Computed values

When intermetallic Co5PtCu (I4mm, #107) (with the lattice vectors of Co5NiCu) is calculated with DFT-PBEsol, the calculated band gap is 0.0 eV.
When Zn2AgCu3Si2Te8 (C2, #5) (+1% biaxial strain in (010), no Poisson relaxation) is calculated with ωB97X, the calculated band gap is 5.1 eV.
We ran DD-RSH-CAM on Cs2GeCl5Br (I4mm, #107) and found that its calculated band gap is 4.8 eV.
We ran r2SCAN+rVV10 on C12H8AgN5O3 (C2, #5) and found that its calculated band gap is 1.9 eV.
We ran DFT-HSE06 on Sr2Pt4Si3 (I-4m2) and found that its calculated band gap is 0.0 eV.
We ran DFT-PBEsol on the niobium zirconium indium carbide NbZrInC (P-3m1, #164) and found that its calculated band gap is 0.0 eV.
When GdAuAl4Ge2 (R-3m) is calculated with DFT-r2SCAN, the calculated band gap is 0.0 eV.
When intermetallic Hf8V (I4/mmm, #139) is calculated with DFT-r2SCAN, the calculated band gap is 0.0 eV.
When a two-dimensional structure of GeSeTe is calculated with SOGGA, the calculated band gap is 0.0 eV.
When C14H12O8S4 (P-1, #2) ([100] axis strained uniaxially by +2.4%) is calculated with GW (G₀W₀@r2SCAN), the calculated band gap is 3.0 eV.
We ran LC-ωPBE on ordered Sr0.75Ca0.25O (Pm-3m, #221) and found that its calculated band gap is 10.3 eV.
When NiSr2O2ClI (I4mm, #107) is calculated with OFR2, the calculated band gap is 0.0 eV.
We ran evGW0@PBEsol on C2H4N4 (P21/c, #14) (under 1.5 GPa pressure) and found that its calculated band gap is 8.1 eV.
When RbCaClBr2 (Cmcm) is calculated with DFT-HSE06, the calculated band gap is 6.1 eV.
We ran PBEsol+D3(BJ) on BeTl2GeTe4 (I-42m) (I-42m order with 33% unlike pairs) and found that its calculated band gap is 0.0 eV.
When ordered Ba2CaSn0.5Ge0.5Te4 (C2/m, #12) ([001], [010] shear strain component = +4.5%) is calculated with GLLB-SC, the calculated band gap is 2.5 eV.
When In2B4PSb5 (Cm, #8) is calculated with DFT-PBEsol, the calculated band gap is 0.0 eV.
We ran PBEsol+U on CsFeI2Br (C2/m) (spins 120° spiral) (remark: doubtful: the run may have ended in a false, metastable or unconverged electronic or spin state) and found that its calculated band gap is 0.6 eV.
We ran DFT-r2SCAN on Co8Li3ZnGe4 (I4/mmm) and found that its calculated band gap is 0.0 eV.
We ran DFT-PBEsol on intermetallic Au6In5Bi (R32, #155) ([1-100] axis strained uniaxially by +1.5%) and found that its calculated band gap is 0.0 eV.
We ran rev-vdW-DF2 on Ag2CaC2O6 (P-3, #147) and found that its calculated band gap is 2.1 eV.
We ran LDA (VWN) on intermetallic BaYPd4 (F-43m, #216) and found that its calculated band gap is 0.0 eV.
We ran HSE06+D3 on C20H13Br2N (P-1, #2) and found that its calculated band gap is 3.8 eV.
We ran MS1 on SnWS2Se2 (R3m, #160) (under 3 GPa pressure) and found that its calculated band gap is 0.0 eV.